Simulation summary

ruthenium monosilicide (Pm-3m, cubic), O trapped at a vacancy of Si, O coordinated by 1 Si by r²SCAN -> d_min(O-Si) 1.66 Å, d(O–nearest occupied ideal Si site) 1.35 Å, distance from O to the nearest Si vacancy 1.6 Å
SiH3(NiPr2) adsorbed on bare Cu(111), coverage 1.14 per nm², reacted: split into SiC6H16N (on Cu) and H (on Cu), 1 Si-H bond opened by vdW-DF2 (remark: the same calculation in r2SCAN+rVV10 missed its lab check; other products may be lower) -> reactive adsorption energy from the gas (negative if exothermic) -0.18 eV
alpha-quartz silica, defect pair of H at an interstitial site and substitutional P on the Si site, charge +1, spin 1/2, about C1 symmetry, nucleus: Si with 4 O at 1.59 to 1.68 Å, 2.83 Å from the atom with the most spin by DD-PBE0 on HSE06 geometries (remark: this charge is never the stable one) -> local spin population from Voronoi analysis 0.000 electrons
(Y, Ta) co-doped monoclinic Hf0.5Zr0.5O2 (P21/c) with 6.25% Y and 6.25% Ta on the cation sites, epitaxially strained to the (001) plane of the polar phase at +2% biaxial strain, in its own lowest-energy orientation, single Hf14Zr14Y2Ta2O64 SQS by DFT-LDA (remark: not checked against measurements) -> computed Eg (counting any defect levels) 3.50 eV
wurtzite AlN containing 33.3 at.% lanthanum relative to total cations, (0001) growth plane, +3% biaxial strain, disorder represented by a single quasi-random Al32La16N48 supercell by GGA-PBEsol (remark: the same calculation in r2SCAN+rVV10 missed its lab check) -> ε∞ (E ⊥ c) 6.65, εzz^∞ (z ∥ c) 6.59
otherwise hydrogen-terminated Si(110) surface, band of the symmetric Si-H stretch of SiH2 bonded to Cl and Si (one mode per cell) at the reacting site after the step SiH2Cl2(g) → SiH2Cl* + Cl* (at two bonded surface atoms (bare Si and bare Si)), lateral cell size 1.3 nm² by GGA-PBEsol (remark: not checked against measurements; the product may have lower forms; rough, from few k-points) -> IR band intensity per simulation cell (sum over both field directions parallel to the surface) 180 km/mol
gas-phase dissociation Ni(CO)3(CNMe) → Ni(CO)3 + CNMe, CNMe: methyl isocyanide by r2SCAN-D4//ωB97X-D3(BJ) (remark: not checked against measurements) -> energy required to break the bond at T = 0 K 1.51 eV
Sm:Hf0.5Zr0.5O2 in the antipolar Pbca phase, 18.8 cation% Sm, with compensating V_O on 4.69% of O sites, 0 GPa, Hf13Zr13Sm6O61 quasirandom supercell, single configuration by HSE06 on r2SCAN+rVV10 geometries (remark: not checked against measurements; the polar phase is strongly distorted; a more distorted form of the stress-free polar phase is lower; the antipolar phase is strongly distorted; 4f levels left out) -> energy of the highest filled state with respect to the polar Pca2_1 phase's, with the anions as the alignment reference -0.05 eV, ΔEC relative to the polar Pca21 phase (aligned at the anions) -0.02 eV
otherwise H-covered Si(110), reaction GeH4(g) → GeH3* + H* (dissociative adsorption) at two bonded surface atoms (bare Ge and bare Ge), 1.25 nm² cell by transition-state theory on r2SCAN+rVV10 (remark: this method missed its lab check on barriers) -> log10 k_ads→TS (k in s⁻¹) at 800 °C 8.8
amorphous InGaZnO_x (In/Ga/Zn molar ratio 5/1/6), O atom (bonded to 1 In and 3 Zn; 3.13 Å from the defect) at interstitial H (charge -1; as a hydroxyl; nearest metals Zn at 2.4 Å, Ga at 2.5 Å, Zn at 2.6 Å, In at 2.8 Å and In at 3.0 Å) by LAK on r2SCAN geometries (remark: such values missed their lab check; a learned potential made the glass; it may ionize in a larger cell; metals trap two of the electrons, and in HSE06 such forms are almost never as stable as charge +1) -> ¹⁷O quadrupolar coupling constant C_Q -2.78 MHz
CH3CHCHN(CH2)CH2 adsorbed on Si-terminated NiSi2(111) by rev-vdW-DF2 -> q_Bader(ads) -1.17 e, Δφ on adsorption at 1.15 nm² per adsorbate -0.99 eV, ω_max of the adsorbate (harmonic) 3032 1/cm
gas-phase reaction TaF4(NEtMe) → TaF3(NEtMe) + F by ωB97M(2)//PBE0-D3(BJ) -> bond dissociation enthalpy at 298 K 585.2 kJ mol⁻¹
amorphous In-Zn-O (In:Zn = 2:1) containing one interstitial H2 molecule by HSE (remark: a learned potential made the glass; not checked against measurements; only 4 of 8 sites gave a value) -> standard deviation over sites beside voids of the lowest single-hop barrier (charge 0, from one H on metal and a hydroxyl to H2) 0.32 eV, scatter (one standard deviation) among sites beside voids of the lowest single-step reaction barrier from H2 to one H on a metal atom and an OH group in charge state 0 0.11 eV, H2 migration barrier standard deviation (lowest single hop per site, over sites next to voids, defect charge 0) 0.31 eV
amorphous InGaZnO4 (cooled at 3 K/ps), In atom (bonded to 4 O and 1 H; to 5 O without the defect; 2.27 Å from the defect) at an O vacancy holding two H (charge +2; as one H on metal and a hydroxyl; the missing O was bonded to 2 In, 1 Ga and 1 Zn; nearest metals Ga at 1.9 Å, Zn at 2.1 Å, In at 2.3 Å, In at 2.5 Å and Zn at 3.3 Å) by r²SCAN (remark: such values missed their lab check, which had only other elements; a learned potential made the glass) -> quadrupole coupling constant C_Q of ¹¹⁵In 319 MHz, EFG asymmetry parameter η 0.22
t-zirconium dioxide, substitutional Mo on the Zr site by r²SCAN (remark: the spin is unsure) -> number of unpaired spins in charge state +2 0.0, number of unpaired spins in charge state +1 1, number of unpaired spins in charge state 0 2, number of unpaired spins in charge state -1 1, m_loc(Mo), q = +1, PAW-sphere projection 0.82 Bohr magnetons, m_loc(Mo), q = 0, PAW-sphere projection 1.70 Bohr magnetons
the Σ3 (110) twist grain boundary in fcc Rh by r²SCAN -> distance from the centre of the largest interstitial void to the nearest atomic nucleus 2.05 Å
third intermediate in the aqueous cleavage of the Si-O bond of Si(OSiH3)2(OCH3)-OSiH3 (a cluster model of SiO2) by water, 3 further explicit waters, in pure water, associative path; at this point: adduct by B3LYP-D4/C-PCM -> length of the Si–O bond to the leaving group 1.709 Å
a-In-Ga-O with an In:Ga atomic ratio of 1:1 by r²SCAN (remark: a learned potential made the glass) -> share of linked metal-oxygen polyhedra that share a corner 78 %, share of linked metal-oxygen polyhedra that share an edge 21 %, share of linked metal-oxygen polyhedra that share a face 1 %
β-Si3N4(0001) with NH2 and NH coverages of 6.0 and 6.0 nm⁻², band of the antisymmetric C-H stretch of CH3 bonded to N (the higher in wavenumber of 2 such; 3 modes per cell) at the reacting site after the step N-H* + Hf(NMe2)4 → N-Hf(NMe2)3* + HNMe2, lateral cell size 1.5 nm² by r2SCAN+rVV10 (remark: not checked against measurements; the product may have lower forms) -> infrared intensity I⊥ (per cell, field perpendicular to the surface plane) 4.0 km/mol
rhodium aluminide (Pm-3m, cubic), Ta on Rh's site at the antiphase boundary on (110), displacement vector 1/2[1-11], after lateral displacement from the ideal structure by r²SCAN -> distance between tantalum and its closest atom, for Ta on the site nearest the fault plane 2.635 Å, net atomic charge of Ta from Bader analysis, far from the fault -0.68 e, nearest-neighbor distance of Ta far from the fault 2.657 Å, relaxation volume at a bulk-like site far from the fault plane 7.5 Å³
fluorinated monoclinic HfO2(-111), with 18.3 F per nm², reaction Hf(OCH3)* + F* + Si(CH3)3(OCH3)(g) → Hf(OCH3)2* + SiF(CH3)3(g) at a top Hf atom (originally bonded to already come out onto the surface, 6.3 Å from its site, and has 6 F), in a rebuilt form of the surface, 1.31 nm² cell by ωB97M-V//r2SCAN+rVV10 (remark: not checked against measurements; includes a rearrangement of the surface; the surface has many rebuilt forms, and lower ones may exist; the surface is metastable, as it has a lower form) -> ΔE_rxn for the ligand-uptake step -0.38 eV
perovskite phase of KTaO3, (001) film at 0% biaxial strain, space group Pm-3m, pseudocubic axes a ≤ b by DFT-LDA (remark: not checked against measurements) -> unit-cell edge length a 3.957 Å, b lattice parameter 3.957 Å, unit-cell edge length c 3.957 Å, V_cell/Z 61.97 Å³, mean angle subtended at a shared anion by adjacent octahedral cations 180.0 deg
the gas-phase ion-pair formation e⁻ + GeH2(NH2)2 → GeH2(NH2)⁺ + NH2⁻ + e⁻ by B2GP-PLYP-D3(BJ)//ωB97X-D3(BJ) (remark: not checked against measurements) -> 0 K thermochemical limit for the reaction 9.72 eV
α-aluminum oxide (R-3c, rhombohedral), defect pair of substitutional Mg on the Al site and substitutional C on the Al site, charge 0, C1 symmetry, local vibrational mode: the highest of 3, mainly a stretch of O-C by r²SCAN (remark: its lab check passed, but had no case like this) -> harmonic vibrational frequency shift on substituting ¹³C for the defect's ¹²C -42.5 1/cm, harmonic wavenumber shift Δν for ¹⁸O-for-¹⁶O substitution at one oxygen atom 1.27 Å from the defect's carbon -15.1 1/cm
reaction MoH2(EtCp)2* → MoH2(cyclo[C(CH2CH2)CHCHCHCH])(EtCp)* + H* on Mo(110) by RPBE//rev-vdW-DF2 (remark: it probably has a faster way to split) -> ETS − EIS, with the adsorbed reactant as initial state 1.02 eV, ETS relative to the gas-phase reactant -1.16 eV
bond scission of adsorbed CH3Cl that gives CH3* and Cl* on ruthenium (0001) by RPBE//rev-vdW-DF2 -> ETS − EIS, with the adsorbed reactant as initial state 0.92 eV, ETS relative to the gas-phase reactant 0.93 eV
titanium nitride (Fm-3m, cubic), F on N's site at the top of the slip by 1/2[1-10] on (110) by r²SCAN (remark: not checked against measurements; the reference site may not be converged) -> segregation energy at the site closest to the fault plane (negative = bound) -0.607 eV
one Bi atom on a free-standing trigonal-prismatic (1H) WS2 monolayer with two adjacent S top-bottom pairs missing by rev-vdW-DF2 on r2SCAN+rVV10 geometries (remark: not checked against measurements) -> ΔE‡ for passage through the sheet, relative to the landing site 4.80 eV
[Cr(NO3)(H2O)5]2+ cation in aqueous media, octahedral, quartet, ligand bound by 1 O; ligand, in any protonation state: nitrate by ωB97M-V/SMD//B3LYP-D4 with no outer waters -> Wiberg index of the chromium–oxygen bond to the ligand 0.42, Cr–Ow Wiberg bond index (min) 0.34, highest Wiberg bond index (WBI) between Cr and a coordinated water molecule 0.38
amorphous Si2N2O (1.7 NH2/nm², 3.4 OH/nm², 3.4 NH/nm²), (cyclopentadienyl)tris(dimethylamido)hafnium adsorbed, lateral cell area: 1.18 nm² by r2SCAN+rVV10 (remark: not checked against measurements; one patch of a glass that a learned potential made; the slab has a lower form) -> molecular ΔE_ads (negative for binding) -1.01 eV
two-atom system of uncharged Mn and Br in free space, lowest electronic state found, unrestricted calculation by scalar-relativistic Hartree-Fock (remark: unlike r2SCAN's) -> 2M_S at R = 1.6 Å 6, 2M_S at R = 1.8 Å 6
bare h-La2O3(0001), N atom (in C6H18HfN3; bonded to 2 C and Hf, and to La of the surface) of the adsorbed product of the step Hf(NMe2)4 → Hf(NMe2)3* + NMe2*, coverage 0.83 × 10¹⁴ cm⁻² by r2SCAN ΔSCF on r2SCAN+rVV10 geometries (remark: not checked against measurements; the product may have lower forms) -> initial-state component of the N 1s XPS chemical shift with respect to N bonded to 2 C and Hf in gaseous tetrakis(dimethylamido)hafnium 0.10 eV